{"formula": "ordered Sr0.5Ca0.5O", "sg": "Pnma", "xc": "the study of doping limits (r2SCAN, against HSE06's band edges)", "n-type doping limit below the conduction band minimum [eV]": -0.09, "p-type doping limit above the VBM [eV]": 0.38}
{"formula": "digallium pentatelluride", "sg": "I4/m", "xc": "the study of doping limits (r2SCAN+rVV10, against HSE06's band edges)", "n-type doping limit below the conduction band minimum [eV]": 0.29, "p-type doping limit above the VBM [eV]": 0.11, "lower of the two doping limits, each measured into the gap from its band edge [eV]": 0.11}
{"formula": "InAlP2", "sg": "P-4m2", "xc": "the study of doping limits (r2SCAN, against HSE06's band edges)", "n-type doping limit below the conduction band minimum [eV]": -0.26, "p-type doping limit above the VBM [eV]": -0.17}
{"formula": "InSiSe3", "sg": "P-31m", "xc": "the study of doping limits (r2SCAN+rVV10, against HSE06's band edges)", "n-type doping limit below the conduction band minimum [eV]": -0.45}